DFT results

Calculations on Nb4C3Hf (P63/mmc) (-3% biaxial strain in the (0001) plane) with PBEsol yield a strain normal to the (0001) plane of 1.980 %.
Calculations on ScAl₃O₆ (R3, rhombohedral) ((0001)-plane biaxial strain: -1.5%) with PBEsol yield a strain normal to the (0001) plane of 1.004 %.